When SrNi₂P₂ (No. 139) is calculated with LAK (remark: doubtful: it includes the strain energy of another functional's geometry), the enthalpy of formation is -0.75 eV per atom.
When Mg₂AuAs (No. 225) is calculated with optB88-vdW, the enthalpy of formation is -0.49 eV per atom.
We ran GGA-PBEsol on marcasite-type OsAs₂ and found that its enthalpy of formation is -0.23 eV per atom.
We ran GGA-PBEsol on Mg₂Pb₃S₃Se₂ (No. 166) and found that its enthalpy of formation is -0.84 eV per atom.